Calculated properties

* freestanding (-111)-oriented monoclinic ZrO2 (P21/c) thin film with a thickness of 5 cation layers, with 5 adsorbed H2O per face in a 44 Å² surface unit cell: LDA on r2SCAN+rVV10 geometries (remark: not checked against measurements) energy with respect to the bulk monoclinic (P21/c) phase and isolated H2O at 0 K -349.9 meV per cation
* T-phase (P42/nmc) Hf0.5Zr0.5O2 (001) film with 6 layers of metal ions and vacuum on both sides, indexing cell: 3.6 × 3.6 × 5.2 Å, cation order: alternating Hf/Zr planes, H2O coverage: 2 per 26 Å² cell on each face: r2SCAN+rVV10 (remark: not checked against measurements; it may have no barrier to the lower form; only metastable) energy with respect to the bulk monoclinic (P21/c) phase and isolated H2O at 0 K 65.2 meV per cation, E − E_min (E_min: lowest energy found for this film) 35 meV per cation